Compound, System, Method, Remark, Result
tetragonal FePt(001) on top of tetragonal Ga2AsP(001) [zincblende (100)], -, r²SCAN+rVV10, -, minimum interfacial distance 2.52 Å; interface dipole potential -0.25 eV
tetragonal HfO2(100)/cubic BP(110) heterojunction, -, r²SCAN+rVV10 with HSE06 band edges, -, valence band offset of HfO2 with respect to BP -2.58 eV; conduction band offset of HfO2 with respect to BP 1.77 eV
"junction between Al0.75Ga0.25As0.1875P0.8125 and Al0.6875Ga0.3125As0.4375P0.5625, coherently strained to (001)-oriented GaP", -, HSE06 with spin–orbit coupling, -, conduction band offset of Al0.6875Ga0.3125As0.4375P0.5625 with respect to Al0.75Ga0.25As0.1875P0.8125 0.056 eV; valence band offset of Al0.75Ga0.25As0.1875P0.8125 with respect to Al0.6875Ga0.3125As0.4375P0.5625 -0.230 eV; calculated E_g(Al0.75Ga0.25As0.1875P0.8125) 2.032 eV; calculated E_g(Al0.6875Ga0.3125As0.4375P0.5625) 1.858 eV
Si0.375Ge0.625/Si0.84375Ge0.15625 on Si0.5Ge0.5(110), -, HSE06 with spin–orbit coupling, -, conduction band offset of Si0.84375Ge0.15625 with respect to Si0.375Ge0.625 -0.262 eV; valence band offset of Si0.375Ge0.625 with respect to Si0.84375Ge0.15625 0.345 eV; calculated E_g(Si0.375Ge0.625) 0.902 eV; calculated E_g(Si0.84375Ge0.15625) 0.984 eV
Ti3Re–Al2O3 interface, -, r²SCAN, a learned potential made the glass; this method failed a lab check: effective work function on HfO₂, effective workfunction Φ_eff 3.553 eV
HfNi2Si2/AlP(001) interface, -, r²SCAN, -, specific interfacial energy 1.05 J/m2
monoclinic ZrSe3(001)/cubic ScNiSb(110) heterojunction, -, r²SCAN+rVV10 with HSE06 band edges, -, valence band offset of ZrSe3 with respect to ScNiSb -0.86 eV; conduction band offset of ZrSe3 with respect to ScNiSb -0.28 eV
Se in place of Ge or Si at the interface of PtSi(110) on Si0.5Ge0.5(111), 1.25×10¹⁴ per cm², HSE06, the Fermi level reaches a band edge; an idealized interface; the same calculation in r2SCAN failed its lab check, ΔΦ_Bn (doped − undoped) -0.23 eV
"junction between CaZrO3 and CaHfO3, coherently strained to (001)-oriented KTaO3", -, a dielectric-dependent hybrid with spin–orbit coupling, this method failed a lab check: barrier for electrons, conduction band offset of CaHfO3 with respect to CaZrO3 0.571 eV
I4/mmm TiH2(101) on P-4m2 AlGaAs2(112) [zincblende (110)], -, r²SCAN+rVV10 with HSE06 band edges, this method failed a lab check: a barrier's change between two metals on one substrate, n-SBH 0.64 eV; p-SBH 1.11 eV
tetragonal AlInP2(100) [zincblende (110)]/tetragonal La2O2Te(101) heterojunction, -, r²SCAN+rVV10 with HSE06 band edges, -, valence band offset of AlInP2 with respect to La2O2Te -0.54 eV; conduction band offset of AlInP2 with respect to La2O2Te -0.97 eV
K(110) on CaF2(110) (fluorite structure), -, r²SCAN+rVV10, this method failed a lab check: a work of adhesion's change between two substrates, separation work 0.37 J/m2; work of adhesion (lesser of the work of separation and twice the metal surface energy) 0.26 J/m2; Young's contact angle 0 deg
tetragonal Mn3Ga(001)/zinc-blende ZnTe(100), -, r²SCAN+rVV10 with HSE06 band edges, this method failed a lab check: a barrier's change between two metals on one substrate, n-SBH 1.59 eV; p-SBH 0.44 eV
monoclinic HfSe3(001) on top of orthorhombic GdAlO3(001), -, r²SCAN+rVV10, -, ideal work of separation (W_sep) 0.48 J/m2; minimum interfacial distance 3.25 Å; interface dipole potential -0.56 eV
PdGe on AlGaN2(10-10), -, r²SCAN with HSE06 band edges, this method failed its lab check, n-SBH 2.10 eV; p-SBH 2.08 eV
CoSi/Cd2SeTe(001) interface, -, r²SCAN, -, specific interfacial energy 1.90 J/m2
tetragonal TiAl(110)/cubic AgBr(100), -, r²SCAN+rVV10 with HSE06 band edges, this method failed a lab check: a barrier's change between two metals on one substrate, n-SBH -0.04 eV; p-SBH 1.98 eV
"junction between Al0.875Ga0.125As0.625Sb0.375 and In0.375Ga0.625As, coherently strained to (001)-oriented InP", -, HSE06 with spin–orbit coupling, -, conduction band offset of In0.375Ga0.625As with respect to Al0.875Ga0.125As0.625Sb0.375 -0.820 eV; valence band offset of Al0.875Ga0.125As0.625Sb0.375 with respect to In0.375Ga0.625As -0.090 eV; calculated E_g(Al0.875Ga0.125As0.625Sb0.375) 1.511 eV; calculated E_g(In0.375Ga0.625As) 0.602 eV
cubic Ge(100) on top of rock-salt NiO(100), -, r²SCAN+rVV10, -, ideal work of separation (W_sep) 1.03 J/m2; minimum interfacial distance 2.36 Å; interface dipole potential 0.16 eV
GeI2/MoS2 bilayer, -, HSE06 with r²SCAN's spin-orbit shift, -, calculated E_g(MoS2) 2.074 eV; calculated E_g(GeI2) 2.665 eV
hexagonal AuSn(0001) on top of orthorhombic RbO(011), -, r²SCAN+rVV10, -, minimum interfacial distance 2.17 Å; interface dipole potential 2.56 eV
"crystalline Rh3Pt–HfO2 interface, interfacial oxygen 4.5 nm⁻²", -, r²SCAN with HSE06 band edges, a learned potential made the glass; doubtful, p-SBH 2.257 eV
"crystalline Nb3MoN4–HfO2 interface, interfacial oxygen 7 nm⁻²", -, r²SCAN with HSE06 band edges, a learned potential made the glass; doubtful, p-SBH 2.554 eV
HfN/β-Ga2O3(001) interface, -, r²SCAN, -, specific interfacial energy -1.59 J/m2